With r²SCAN, we obtain for Co4Ni5 (space group I4/mmm) a magnetic moment per atom of 1.2 μ_B/atom.
Calculations on ZnBe3Te4 (space group P-43m) with r²SCANh yield a magnetic moment per atom of 0.0 μ_B/atom.
Calculations on KInTe2 (space group #122) with r²SCAN+rVV10 yield a magnetic moment per atom of 0.0 μ_B/atom.
With r²SCAN, we obtain for TiNbInB3 (space group P-3m1) a magnetic moment per atom of 0.0 μ_B/atom.
With HSEsol, we obtain for MgAl3GeN5 (space group #36) a magnetic moment per atom of 0.0 μ_B/atom.
With r²SCAN, we obtain for NiPd5Pt2 (space group #123) a magnetic moment per atom of 0.5 μ_B/atom.
Calculations on NiHg3 (space group Fmmm) with r²SCAN yield a magnetic moment per atom of 0.0 μ_B/atom.
With HSE06+D3, we obtain for Cs3Mg2ZnAs3 (space group #59) a magnetic moment per atom of 0.0 μ_B/atom.
Calculations on YMnFeSi2 (space group #119) with r²SCAN yield a magnetic moment per atom of 0.0 μ_B/atom.
Calculations on LaTa2O5N (space group #62) with r²SCAN yield a magnetic moment per atom of 0.0 μ_B/atom.
With r²SCAN, we obtain for LaZnPO (space group P4/nmm) a magnetic moment per atom of 0.0 μ_B/atom.
Calculations on CaY2Th2Se8 (space group #166) with r²SCAN+rVV10 yield a magnetic moment per atom of 0.0 μ_B/atom.